Calculated properties

Compound & Symmetry & System & Method & Remark & Result \\
\hline
3C-SiC & F-43m & Al on Si's site next to B on C's site, 3C polytype, charge -1, spin 1/2, about C3v symmetry, nucleus: Si with 4 C at 1.87 to 1.89 Å, 4.66 Å from the atom with the most spin, mean of 3 alike & HSE06 hybrid DFT & - & N↑ − N↓ in the atom's Voronoi cell 0.006 electrons; atomic s spin population ρs (PAW sphere) 0.001 electrons; p-orbital spin population in the atom's PAW sphere 0.003 electrons; integrated d spin density inside the atomic PAW sphere 0.001 electrons \\
HCO(ads) → CH(ads) + O(ads) on HfN(100) with mixed Hf/N termination & - & - & rev-vdW-DF2 & this method missed its lab check & forward activation barrier from the adsorbed reactant 1.30 eV \\
Si(111):H with one H on every atop site & - & gain peak (mostly the antisymmetric C-H stretch of CH3 bonded to Si) in the infrared difference spectrum (after less before, reacting groups only, field normal to the surface, 20 cm-1 line width) of the step Si-H* + SiMe3(NMe2) → Si-SiMe3* + HNMe2, 1.2 nm² cell & r²SCAN+rVV10 & not checked against measurements; the product may have lower forms & IR intensity gain per cell, expressed as a single line of equal peak height 14 km/mol \\
TS for inward diffusion of H at Rh(100) & - & the most weakly bound atom of an adsorbed layer of 10.4 H atoms/nm² (6 per cell), with the others left on the surface, between its most stable site on the surface and that up to 2.15 Å deep & rev-vdW-DF2 & the saddle leads to a state with another adatom moved & lower frequency of the two H modes orthogonal to the reaction coordinate in a rigid host 1216 1/cm; upper transverse-mode frequency of hydrogen in the rigid-lattice approximation 1578 1/cm \\